Simulation summary

TiSnS3Se [C2/m, No. 12] by PET-OMAD-S (machine-learned potential) => B0 40 GPa
Ba3Be2As4 [C2/m] by PBEsol => B0 44 GPa
SnPtO4 [Cmmm, No. 65] by MACE-MPA-0 (machine-learned potential) => B0 174 GPa
Cd2Zn3S2Te3 [R3m, No. 160] by PET-MAD-S 1.6 (machine-learned potential) => B0 50 GPa
Te4AsP3Se2 [Cm, No. 8] by PET-OMAD-S+D3(BJ) (machine-learned potential) => B0 55 GPa
HfNb2C2 [Immm] by PBEsol => B0 217 GPa
WMoRh2 [P4/mmm] by SOGGA => B0 318 GPa
TaW2Mo [Immm, No. 71] by EAM (force field) => B0 259 GPa